beta-Si3N4 (P63/m), As on Si's site, in its lowest form at each charge by DD-r2SCAN (remark: not checked against measurements) => transition level above valence band (+1/-1) 3.74 eV, pressure coefficient of the transition level's height above the valence band (+1/-1) 8 meV/GPa, pressure coefficient of the transition level's depth below the conduction band (+1/-1) 6 meV/GPa
methylated a-SiO2 (SiOCH model) with 2.8 Si-CH3 and 1.4 OH per nm², H2 adsorbed on a full inhibitor layer of hexamethyldisilazane (bound by SiMe3(NHSiMe3) + H* → SiC3H9* + SiC3H11N; 0.7 per nm²), slab cell with a surface area of 1.45 nm² by transition-state theory on ωB97M-V//r2SCAN+rVV10 (remark: r2SCAN+rVV10 missed its lab check on layers' densities and losses; one patch of a glass that a learned potential made; the slab may have a lower form) => log10 of the rate constant of molecular desorption in s⁻¹ (150 °C) 12.9, log10 of the rate constant of molecular desorption in s⁻¹ (250 °C) 12.9, log10 of the rate constant of molecular desorption in s⁻¹ (350 °C) 12.8, log10 of the rate constant of molecular desorption in s⁻¹ (450 °C) 12.8